Q: What does r²SCAN give for ZrAuZn (space group P63/mmc, No. 194)?
A: The volume is 17.5 Å³/atom.